r²SCAN+rVV10 gives CaO(100) on top of hexagonal CdS(10$\bar{1}$0) a work of separation of 0.714 J/m², a shortest distance across of 2.29 Å and an interface dipole of -2.45 eV.
r²SCAN+rVV10 predicts that Re(0001) in contact with anti-anatase-structured Mo$_2$N(100) has a work of separation of 4.29 J/m², a work of adhesion (at most twice the metal's surface energy) of 4.29 J/m², a contact angle of 70.2 degrees and a spacing of 2.15 Å.
r²SCAN+rVV10 gives LiF(100) on top of cubic CuI(100) a work of separation of 0.187 J/m², a shortest distance across of 3.27 Å and an interface dipole of -0.168 eV.
r²SCAN+rVV10 predicts that KBr(100) on top of TmN(100) has a work of separation of 0.326 J/m², a shortest distance across of 3.27 Å and an interface dipole of -0.899 eV.
r²SCAN+rVV10 gives I41/amd TiO2(112) on I-42m Cu2WS4(001) a work of separation of 0.296 J/m², a shortest distance across of 2.96 Å and an interface dipole of 0.540 eV.
r²SCAN+rVV10 predicts that BaCl$_2$(001) on top of Li$_2$S(111) has a work of separation of 0.408 J/m², a shortest distance across of 2.38 Å and an interface dipole of 0.620 eV.
r²SCAN+rVV10 gives Ag(100) on top of MoN(10$\bar{1}$0) a work of separation of 2.05 J/m², a shortest distance across of 2.16 Å and a contact potential of -0.114 eV.
r²SCAN+rVV10 gives Sc$_2$C(10$\bar{1}$0) on top of AlN(11$\bar{2}$0), fit 2 (remark: this method failed a lab check: work of separation) a work of separation of 2.23 J/m².
r²SCAN+rVV10 gives P63/mmc NiSb(10-11) on Fm-3m NaCl(100), fit 2 (remark: this method failed a lab check: work of separation) a work of separation of 0.550 J/m².
r²SCAN+rVV10 gives Pt(110) on top of Ta(110), fit 4 a work of separation of 5.77 J/m², a shortest distance across of 2.56 Å and a contact potential of 0.471 eV.
r²SCAN+rVV10 gives TaC(100) on top of ScPt$_3$(100) a work of separation of 2.96 J/m², a shortest distance across of 2.28 Å and a contact potential of -1.75 eV.
r²SCAN+rVV10 gives Fm-3m TiN(100) on P63/mmc Ta4AlC3(0001), fit 2 a work of separation of 2.53 J/m², a shortest distance across of 2.21 Å and a contact potential of -2.08 eV.
r²SCAN+rVV10 predicts that Cmcm YGe3(010) on P-4m2 AlGaAs2(001) [zincblende (100)] (remark: this method failed a lab check: work of separation) has a work of separation of 2.02 J/m².
r²SCAN+rVV10 gives W(110) in contact with tungsten carbide-structured MoC(10$\bar{1}$0) a work of separation of 6.13 J/m², a work of adhesion (at most twice the metal's surface energy) of 6.13 J/m², a contact angle of 55.5 degrees and a spacing of 1.56 Å.
r²SCAN+rVV10 predicts that LiCl(100) on top of CoAsS(010) has a work of separation of 0.263 J/m², a shortest distance across of 2.74 Å and an interface dipole of -0.500 eV.
r²SCAN+rVV10 gives BaTiF$_6$(01$\bar{1}$2) on top of Bi$_{12}$GeO$_{20}$(110) a work of separation of 0.466 J/m², a shortest distance across of 2.53 Å and an interface dipole of 0.524 eV.